First-principles data

(101)-oriented α-cristobalite SiO2 with a single-silanol surface concentration of 4.9 × 10¹⁴ cm⁻², O atom (in a molecule with no bond to the surface; bonded to C; accepting 2 H bonds from O) of intact adsorbed butanal, 0.61 nm⁻² coverage | HSE06 ΔSCF on r²SCAN+rVV10 geometries (remark: its lab check passed, but had no case like this; at best metastable, as a reacted form is lower) | O 1s BE (vs. E_vac of the adsorbate-free surface, one-point calibration to experiment) 538.73 eV | ΔEB(O 1s) relative to the substrate line 0.78 eV
hydroxyl-covered (0001) face of alpha-Al2O3 bearing 15.3 bridged OH groups per square nanometre, surface O atom (bonded to H and 2 Al, and to Al of the adsorbate; 0.1 Å above the adsorbate-free surface's top heavy atom) beside the adsorbed product of the step O-H* + O-AlMeCl* → (O)2AlCl* + CH4 (earlier: AlMe2Cl monomer binds at O-H and loses Me as CH4), 0.73 nm⁻² coverage | r²SCAN ΔSCF on r²SCAN+rVV10 geometries (remark: its lab check passed, but had no case like this; the product may have lower forms) | O 1s BE (vs. E_vac of the adsorbate-free surface, one-point calibration to experiment) 537.29 eV | ΔEB(O 1s) relative to the substrate line 3.05 eV | O 1s CLS in the initial-state approximation, relative to the substrate peak 2.26 eV | O 1s final-state shift vs. the substrate line 0.79 eV
bare m-HfO2(-111) surface, surface O atom (bonded to H and 2 Hf; 0.1 Å above the adsorbate-free surface's top heavy atom) beside reacted HCOOH (split into CHO2 (on Hf) and H (on O)), 0.76 nm⁻² coverage | HSE06 ΔSCF on r²SCAN+rVV10 geometries (remark: its lab check passed, but had no case like this; other products may be lower) | O 1s BE (vs. E_vac of the adsorbate-free surface, one-point calibration to experiment) 537.09 eV | ΔEB(O 1s) relative to the substrate line 1.61 eV
(110) surface of molybdenum with a 2×1 superstructure of oxygen in threefold hollows at half-monolayer coverage, surface O atom (bonded to 3 Mo, and to Hf of the adsorbate; 0.1 Å above the adsorbate-free surface's top heavy atom; one of 2 alike) beside intact adsorbed HfF4, 0.89 nm⁻² coverage | PBEsol ΔSCF on r²SCAN+rVV10 geometries (remark: its lab check passed, but had no case like this) | O 1s core-level binding energy relative to EF (calibrated against one experimental peak) 530.89 eV
OH-terminated m-ZrO2(-111) (4.5 bridging OH nm⁻²), O atom (in HO2; bonded to O, and to 2 Zr of the surface; accepting an H bond from O) of reacted H2O2 (split into HO2 (on Zr) and H (on O)), 0.75 nm⁻² coverage | PBEsol ΔSCF on r²SCAN+rVV10 geometries (remark: its lab check passed, but had no case like this; other products may be lower; less sure, as electrons probably drifted into a level that the hole pulls down) | O 1s BE (vs. E_vac of the adsorbate-free surface, one-point calibration to experiment) 536.99 eV | ΔEB(O 1s) relative to the substrate line 2.16 eV
bare (010)-oriented β-Ga2O3 surface, surface O atom (bonded to 2 Ga, and to C of the adsorbate; 0.1 Å above the adsorbate-free surface's top heavy atom) beside reacted hexafluoroacetylacetone (enol) (split into C5HF6O2 (on Ga and O) and H (on O)), 0.73 nm⁻² coverage | HSE06 ΔSCF on r²SCAN+rVV10 geometries (remark: its lab check passed, but had no case like this; the surface is metastable, as it has a lower form; other products may be lower) | O 1s BE (vs. E_vac of the adsorbate-free surface, one-point calibration to experiment) 537.29 eV | ΔEB(O 1s) relative to the substrate line 1.00 eV
clean (010) face of orthorhombic NiSi (Pnma, shortest axis b), O atom (in OH; bonded to H, and to Si of the surface) of reacted acetic acid (split into C2H3O (on Ni and Si) and OH (on Si)), 0.89 nm⁻² coverage | r²SCAN ΔSCF on r²SCAN+rVV10 geometries (remark: its lab check passed, but had no case like this; the thin slab distorts; the surface is metastable, as it has a lower form; other products may be lower) | O 1s core-level binding energy relative to EF (calibrated against one experimental peak) 531.36 eV
bare CoSi2(111), ending in a Si-Co-Si trilayer, O atom (in OH; bonded to H, and to Si and Co of the surface; donating an H bond to O) of reacted H2O2 (split into OH (on Si) and OH (on Co and Si)), coverage 0.91 per nm² | RPBE ΔSCF on r²SCAN+rVV10 geometries (remark: its lab check passed, but had no case like this; other products may be lower) | O 1s core-level binding energy relative to EF (calibrated against one experimental peak) 531.70 eV
amorphous InGaZnO4 with 6.9 OH groups/nm², surface O atom (bonded to H, Ga and In; donating an H bond to O; 2.7 Å below the surface's top heavy atom) | HSE06 ΔSCF on r²SCAN+rVV10 geometries (remark: its lab check passed, but had no case like this; one small patch, and a learned potential made the glass; the surface is metastable, as it has a lower form) | vacuum-referenced O 1s core-level binding energy calibrated against one experimental peak 535.99 eV | ΔEB(O 1s) relative to the substrate line 1.46 eV
pristine anatase TiO2(101), surface O atom (bonded to H and 2 Ti; donating an H bond to Br; level with the adsorbate-free surface's top heavy atom) beside reacted HBr (split into Br (on Ti) and H (on O)), 0.86 nm⁻² coverage | PBEsol ΔSCF on r²SCAN+rVV10 geometries (remark: its lab check passed, but had no case like this; other products may be lower) | O 1s BE (vs. E_vac of the adsorbate-free surface, one-point calibration to experiment) 537.12 eV | ΔEB(O 1s) relative to the substrate line 1.45 eV
clean TiN(100), O atom (bonded to H and C, and to Ti of the surface; donating an H bond to O) of intact adsorbed hexafluoroacetylacetone (enol), 0.86 nm⁻² coverage | r²SCAN ΔSCF on r²SCAN+rVV10 geometries (remark: its lab check passed, but had no case like this; at best metastable, as a reacted form is lower) | O 1s core-level binding energy relative to EF (calibrated against one experimental peak) 533.49 eV
hydroxylated wurtzite ZnO(0001) with a bridging OH density of 5.6 × 10¹⁴ cm⁻², surface O atom (bonded to 3 Zn, and to Ga of the adsorbate; level with the adsorbate-free surface's top heavy atom) beside the adsorbed product of the step O-H* + GaMe3 → O-GaMe2* + CH4, 0.92 nm⁻² coverage | HSE06 ΔSCF on r²SCAN+rVV10 geometries (remark: its lab check passed, but had no case like this; the slab has an unscreened polarization field; the slab's own field lowers the top's lines by roughly 0.2 eV against the substrate's; the product may have lower forms) | O 1s BE (vs. E_vac of the adsorbate-free surface, one-point calibration to experiment) 532.44 eV | ΔEB(O 1s) relative to the substrate line -0.67 eV
bare tetragonal SrTiO3(001), TiO2-ended | PBEsol ΔSCF on r²SCAN+rVV10 geometries (remark: its lab check passed, but had no case like this; the real surface's full reconstruction is left out) | interior O 1s BE (depth ≈ 4 Å, vs. E_vac, one-point calibration to experiment) 534.33 eV
Ru(0001), with a quarter layer of O in hcp hollows (2×2), O atom (bonded to C, and to Ru of the surface) of intact adsorbed CF3COOH, coverage 0.99 per nm² | r²SCAN ΔSCF on r²SCAN+rVV10 geometries (remark: its lab check passed, but had no case like this) | O 1s core-level binding energy relative to EF (calibrated against one experimental peak) 532.34 eV